DFT results

At the r2SCAN level, Ge1 Ir1 V1 in No. 62 (no spin) shows a density of 12.11 g/cm^3, a cohesive energy per atom of 5.57 eV per atom and a DOS(E_F) of 0.44 per eV per atom. At the r2SCAN level, La3O3(BO3) in Cmc21 shows a density of 5.74 g/cm^3, an energy above the convex hull of competing phases of 100 meV/atom and a cohesive energy per atom of 6.92 eV per atom. According to r2SCAN, Ag1 Al1 in No. 129 has a density of 6.78 g/cm^3, a cohesive energy per atom of 3.23 eV per atom and a DOS(E_F) of 0.349 per eV per atom. According to r2SCAN, B1 F5 In2 in No. 58 has a density of 4.11 g/cm^3, an energy above the convex hull of competing phases of 23 meV/atom and a cohesive energy per atom of 4.41 eV per atom. At the r2SCAN level, Nb6 Zr1 in No. 139 shows a density of 8.22 g/cm^3, an energy above the convex hull of competing phases of 39 meV/atom, a cohesive energy per atom of 6.29 eV per atom and a DOS(E_F) of 1.49 per eV per atom. At the r2SCAN+rVV10 level, B2 Cs1 Nb1 O6 in No. 31 shows a density of 3.94 g/cm^3, an energy above the convex hull of competing phases of -14 meV/atom and a cohesive energy per atom of 6.44 eV per atom. At the r2SCAN level, Ag1 Pb1 Sr1 in No. 187 shows a density of 7.76 g/cm^3, a cohesive energy per atom of 2.99 eV per atom and a DOS(E_F) of 0.25 per eV per atom. At the r2SCAN level, Cu2 Th1 in No. 191 shows a density of 10.36 g/cm^3, an energy above the convex hull of competing phases of -31 meV/atom, a cohesive energy per atom of 4.76 eV per atom and a DOS(E_F) of 0.61 per eV per atom. At the r2SCAN level, Cu1 La1 O1 P1 in No. 129 shows a density of 6.06 g/cm^3, an energy above the convex hull of competing phases of 30 meV/atom, a cohesive energy per atom of 5.47 eV per atom and a DOS(E_F) of 0.36 per eV per atom. According to PBE, B4 Be1 Sc1 in No. 65 has a density of 3.17 g/cm^3, an energy above the convex hull of competing phases of -68 meV/atom, a cohesive energy per atom of 5.97 eV per atom and a DOS(E_F) of 0.13 per eV per atom. At the r2SCAN level, Ag3 Li2 Pd1 in No. 164 shows a density of 7.81 g/cm^3, an energy above the convex hull of competing phases of 38 meV/atom, a cohesive energy per atom of 2.82 eV per atom and a DOS(E_F) of 0.26 per eV per atom. According to r2SCAN, NaIr2Si2 in I4/mmm has a density of 9.46 g/cm^3 and a DOS(E_F) of 0.447 per eV per atom.